Simulation summary

| Compound | Space group | Method | Nearest neighbours (N–H) [Å] | Nearest neighbours (H–B) [Å] |
|---|---|---|---|---|
| NH4BH4 | Pma2 | r2SCAN+rVV10 | 1.03 | 1.22 |